Computed values

Ga2TeS2 (Cc)
functional: r²SCAN
main component V_zz of the EFG tensor at Te: -52.9 ×10²¹ V/m²
EFG asymmetry parameter η at the Te site: 0.42

Y2Sc3Sn4 (P2_1/c)
functional: r²SCAN
main component V_zz of the EFG tensor at Y: 2.36 ×10²¹ V/m²
EFG asymmetry parameter η at the Y site: 0.74

TlRu2O8 (C2/m)
functional: r²SCAN
main component V_zz of the EFG tensor at Tl: 6.51 ×10²¹ V/m²
EFG asymmetry parameter η at the Tl site: 0.38
main component V_zz of the EFG tensor at Ru: -2.77 ×10²¹ V/m²
EFG asymmetry parameter η at the Ru site: 0.66
magnitude of C_Q(Ru): 30.8 MHz
highest nuclear quadrupole resonance frequency of ruthenium: 8.62 MHz

ZnNpF6 (Fm-3m)
functional: r2SCAN+U
main component V_zz of the EFG tensor at Zn: 0.00 ×10²¹ V/m²
main component V_zz of the EFG tensor at Np: 0.00 ×10²¹ V/m²
main component V_zz of the EFG tensor at F: 8.35 ×10²¹ V/m²
EFG asymmetry parameter η at the F site: 0.00

CaPa2Se6 (C2/m)
functional: r2SCAN+rVV10
main component V_zz of the EFG tensor at Ca: 1.35 ×10²¹ V/m²
EFG asymmetry parameter η at the Ca site: 0.96
magnitude of C_Q(Ca): 1.34 MHz
highest nuclear quadrupole resonance frequency of calcium: 0.258 MHz
main component V_zz of the EFG tensor at Pa: 5.55 ×10²¹ V/m²
EFG asymmetry parameter η at the Pa site: 0.42

Rh2TaSn (I4/mmm)
functional: r²SCAN
main component V_zz of the EFG tensor at Rh: -0.59 ×10²¹ V/m²
EFG asymmetry parameter η at the Rh site: 0.00
main component V_zz of the EFG tensor at Ta: 1.90 ×10²¹ V/m²
EFG asymmetry parameter η at the Ta site: 0.00
magnitude of C_Q(Ta): 146 MHz
highest nuclear quadrupole resonance frequency of tantalum: 31.3 MHz

Hf5TaRh4 (P4/mmm)
functional: r²SCAN
main component V_zz of the EFG tensor at Ta: 29.6 ×10²¹ V/m²
EFG asymmetry parameter η at the Ta site: 0.00
magnitude of C_Q(Ta): 2268 MHz
highest nuclear quadrupole resonance frequency of tantalum: 486 MHz

RhIrSe6 (P-1)
functional: r²SCAN
main component V_zz of the EFG tensor at Rh: 4.71 ×10²¹ V/m²
EFG asymmetry parameter η at the Rh site: 0.79

LiAcOI2 (P4/nmm)
functional: r2SCAN+rVV10
main component V_zz of the EFG tensor at Li: 0.00 ×10²¹ V/m²
main component V_zz of the EFG tensor at Ac: 24.5 ×10²¹ V/m²
EFG asymmetry parameter η at the Ac site: 0.00
main component V_zz of the EFG tensor at O: 0.45 ×10²¹ V/m²
EFG asymmetry parameter η at the O site: 0.00
magnitude of C_Q(O): 0.279 MHz

BaPd2Ga5 (Immm)
functional: r²SCAN
main component V_zz of the EFG tensor at Ba: 8.03 ×10²¹ V/m²
EFG asymmetry parameter η at the Ba site: 0.07
magnitude of C_Q(Ba): 45.8 MHz
highest nuclear quadrupole resonance frequency of barium: 22.9 MHz

FeScTeO6 (P4_2nm)
functional: r2SCAN+U
main component V_zz of the EFG tensor at Te: 3.22 ×10²¹ V/m²
EFG asymmetry parameter η at the Te site: 0.95

BaSrMgF6 (P-31c)
functional: r²SCAN
main component V_zz of the EFG tensor at Ba: 0.67 ×10²¹ V/m²
EFG asymmetry parameter η at the Ba site: 0.00
magnitude of C_Q(Ba): 3.82 MHz
highest nuclear quadrupole resonance frequency of barium: 1.91 MHz
main component V_zz of the EFG tensor at Sr: 8.20 ×10²¹ V/m²
EFG asymmetry parameter η at the Sr site: 0.00

CaRhZn (Imma)
functional: r²SCAN
main component V_zz of the EFG tensor at Ca: -0.72 ×10²¹ V/m²
EFG asymmetry parameter η at the Ca site: 0.21
magnitude of C_Q(Ca): 0.708 MHz
highest nuclear quadrupole resonance frequency of calcium: 0.151 MHz
main component V_zz of the EFG tensor at Rh: -11.6 ×10²¹ V/m²
EFG asymmetry parameter η at the Rh site: 0.14

Ta2Nb5Au (I4/mmm)
functional: r²SCAN
main component V_zz of the EFG tensor at Ta: 30.4 ×10²¹ V/m²
EFG asymmetry parameter η at the Ta site: 0.03
magnitude of C_Q(Ta): 2331 MHz
highest nuclear quadrupole resonance frequency of tantalum: 499 MHz

LaAuTeS (Pbcm)
functional: r2SCAN+rVV10
main component V_zz of the EFG tensor at S: 4.50 ×10²¹ V/m²
EFG asymmetry parameter η at the S site: 0.16
magnitude of C_Q(S): 7.55 MHz
highest nuclear quadrupole resonance frequency of sulfur: 3.79 MHz

Cu2Au2Ga (C2/c)
functional: r²SCAN
main component V_zz of the EFG tensor at Cu: 1.36 ×10²¹ V/m²
EFG asymmetry parameter η at the Cu site: 0.53
magnitude of C_Q(Cu): 7.22 MHz
highest nuclear quadrupole resonance frequency of copper: 3.77 MHz
main component V_zz of the EFG tensor at Ga: -3.09 ×10²¹ V/m²
EFG asymmetry parameter η at the Ga site: 0.26

Zn3Al12Ge (P4/mmm)
functional: r²SCAN
main component V_zz of the EFG tensor at Ge: -0.28 ×10²¹ V/m²
EFG asymmetry parameter η at the Ge site: 0.00
magnitude of C_Q(Ge): 1.34 MHz
highest nuclear quadrupole resonance frequency of germanium: 0.223 MHz

Pt2PdAl (Fmmm)
functional: r²SCAN
main component V_zz of the EFG tensor at Pd: 5.00 ×10²¹ V/m²
EFG asymmetry parameter η at the Pd site: 0.90
magnitude of C_Q(Pd): 79.8 MHz
highest nuclear quadrupole resonance frequency of palladium: 21.5 MHz
main component V_zz of the EFG tensor at Al: -1.31 ×10²¹ V/m²
EFG asymmetry parameter η at the Al site: 0.41

Nb2MnFe3 (P63/mmc)
functional: r²SCAN
main component V_zz of the EFG tensor at Nb: 1.09 ×10²¹ V/m²
EFG asymmetry parameter η at the Nb site: 0.00
magnitude of C_Q(Nb): 8.44 MHz
highest nuclear quadrupole resonance frequency of niobium: 1.41 MHz
main component V_zz of the EFG tensor at Mn: -1.66 ×10²¹ V/m²
EFG asymmetry parameter η at the Mn site: 0.00

CaRhGa3 (I4mm)
functional: r²SCAN
main component V_zz of the EFG tensor at Ca: 2.11 ×10²¹ V/m²
EFG asymmetry parameter η at the Ca site: 0.00
magnitude of C_Q(Ca): 2.08 MHz
highest nuclear quadrupole resonance frequency of calcium: 0.446 MHz

Tl2SeO4 (P2_12_12_1)
functional: r²SCAN
main component V_zz of the EFG tensor at Se: 0.81 ×10²¹ V/m²
EFG asymmetry parameter η at the Se site: 0.93

Sr2CuFeO3S (P4/nmm)
functional: r²SCAN
main component V_zz of the EFG tensor at Cu: 0.108 ×10²¹ V/m²
EFG asymmetry parameter η at the Cu site: 0.00
magnitude of C_Q(Cu): 0.577 MHz
highest nuclear quadrupole resonance frequency of copper: 0.288 MHz
main component V_zz of the EFG tensor at Fe: 3.50 ×10²¹ V/m²
EFG asymmetry parameter η at the Fe site: 0.00

Na2BaCd2Sn2 (R-3m)
functional: r²SCAN
main component V_zz of the EFG tensor at Na: -0.24 ×10²¹ V/m²
EFG asymmetry parameter η at the Na site: 0.00
magnitude of C_Q(Na): 0.612 MHz
highest nuclear quadrupole resonance frequency of sodium: 0.306 MHz
main component V_zz of the EFG tensor at Ba: 0.68 ×10²¹ V/m²
EFG asymmetry parameter η at the Ba site: 0.00

Y3Mg2Pd2 (Cmmm)
functional: r²SCAN
main component V_zz of the EFG tensor at Mg: -0.96 ×10²¹ V/m²
EFG asymmetry parameter η at the Mg site: 0.30
magnitude of C_Q(Mg): 4.60 MHz
highest nuclear quadrupole resonance frequency of magnesium: 1.36 MHz
main component V_zz of the EFG tensor at Pd: 9.46 ×10²¹ V/m²
EFG asymmetry parameter η at the Pd site: 0.91

LaSeCl (Pnma)
functional: r2SCAN+rVV10
main component V_zz of the EFG tensor at Cl: 4.18 ×10²¹ V/m²
EFG asymmetry parameter η at the Cl site: 0.19
magnitude of C_Q(Cl): 8.27 MHz
highest nuclear quadrupole resonance frequency of chlorine: 4.16 MHz

Ca6In2NF (Fm-3m)
functional: r²SCAN
main component V_zz of the EFG tensor at Ca: -2.32 ×10²¹ V/m²
EFG asymmetry parameter η at the Ca site: 0.00
magnitude of C_Q(Ca): 2.29 MHz
highest nuclear quadrupole resonance frequency of calcium: 0.491 MHz
main component V_zz of the EFG tensor at In: 0.00 ×10²¹ V/m²
main component V_zz of the EFG tensor at N: 0.00 ×10²¹ V/m²

Na2CaPaS4 (P2/m)
functional: r²SCAN
main component V_zz of the EFG tensor at Ca: 1.04 ×10²¹ V/m²
EFG asymmetry parameter η at the Ca site: 0.07
magnitude of C_Q(Ca): 1.03 MHz
highest nuclear quadrupole resonance frequency of calcium: 0.221 MHz

Ta4Ga2CN (P-3m1)
functional: r²SCAN
main component V_zz of the EFG tensor at N: -0.31 ×10²¹ V/m²
EFG asymmetry parameter η at the N site: 0.00
magnitude of C_Q(N): 0.151 MHz
highest nuclear quadrupole resonance frequency of nitrogen: 0.113 MHz

Mg15Sb (P-6m2)
functional: r²SCAN
main component V_zz of the EFG tensor at Sb: 5.80 ×10²¹ V/m²
EFG asymmetry parameter η at the Sb site: 0.00
magnitude of C_Q(Sb): 76.2 MHz
highest nuclear quadrupole resonance frequency of antimony: 22.8 MHz

Fr3InSb2 (Ibam)
functional: r2SCAN+rVV10
main component V_zz of the EFG tensor at In: -0.71 ×10²¹ V/m²
EFG asymmetry parameter η at the In site: 0.87
magnitude of C_Q(In): 13.3 MHz
highest nuclear quadrupole resonance frequency of indium: 2.08 MHz
main component V_zz of the EFG tensor at Sb: -25.4 ×10²¹ V/m²
EFG asymmetry parameter η at the Sb site: 0.25

Rb2PbI2Br2 (I4/mmm)
functional: r2SCAN+rVV10
main component V_zz of the EFG tensor at I: 15.9 ×10²¹ V/m²
EFG asymmetry parameter η at the I site: 0.00
magnitude of C_Q(I): 264 MHz
highest nuclear quadrupole resonance frequency of iodine: 79.2 MHz
main component V_zz of the EFG tensor at Br: 17.5 ×10²¹ V/m²
EFG asymmetry parameter η at the Br site: 0.33

C8H17N5O5Zn (C2)
functional: r2SCAN+rVV10
main component V_zz of the EFG tensor at Zn: 2.91 ×10²¹ V/m²
EFG asymmetry parameter η at the Zn site: 0.95
magnitude of C_Q(Zn): 8.58 MHz
highest nuclear quadrupole resonance frequency of zinc: 2.29 MHz